Calculated properties

PET-MAD-S 1.6 (machine-learned potential) predicts that ordered ScTe$_{0.5}$S$_{0.5}$ [P6$_3$/mmc] has a VRH shear modulus G of 49.41 GPa, a Young's modulus (Voigt–Reuss–Hill average) of 123.3 GPa, a C$_{11}$ of 130.6 GPa, a C$_{12}$ of 45.47 GPa, a C$_{13}$ of 59.01 GPa and a C$_{33}$ of 149.2 GPa. PBEsol gives LiLaAg$_2$ [R$\bar{3}$m] (remark: without LO-TO splitting) a highest phonon wavenumber at q = 0 (without LO–TO splitting) of 368 cm⁻¹.